Computed values

At the PBEsol on r2SCAN+rVV10 geometries level, perovskite SrTiO3 with 4 Nd for Sr and 4 Al for Ti in 8 formula units (one quasi-random cell, stress-free, space group Cc, pseudocubic axes a ≤ b ≤ c) (remark: not checked against measurements) shows an average Born effective charge of Sr along the a axis of 2.63 e, a mean Sr BEC along b of 2.66 e, an avg. Sr Born effective charge (BEC, cc component) of 2.66 e, an average Born effective charge of Nd along the a axis of 3.97 e, a mean Nd BEC along b of 4.20 e and an avg. Nd Born effective charge (BEC, cc component) of 4.20 e.